## O vacancy with 2 added H atoms near the monoclinic HfO2(001)/amorphous SiO2 interface, 2.0 Å into the a-SiO2 from interface 1
r²SCAN results
remark: one site in one model; the passivant doesn't stay bonded at the defect; not checked against measurements
binding energy (positive if bound) relative to 2 separate atoms of interstitial H 3.2 Å into the amorphous SiO2 (Fermi level at the VBM of monoclinic HfO2): -2.28 eV